- amorphous phase of InGaZnO4 (270 K/ps quench), O atom (bonded to 1 In, 1 Ga and 1 Zn; 2.91 Å from the defect) at an O vacancy holding one H (charge -1; as H on metal; the missing O was bonded to 2 In and 1 Ga; nearest metals Ga at 1.6 Å, In at 2.1 Å, In at 2.7 Å, Ga at 3.5 Å and Ga at 3.6 Å): LAK on r2SCAN geometries (remark: such values missed their lab check; a learned potential made the glass; it may ionize in a larger cell; metals trap two of the electrons, and in HSE06 such forms are almost never as stable as charge +1) ¹⁷O quadrupole coupling constant (C_Q) 4.49 MHz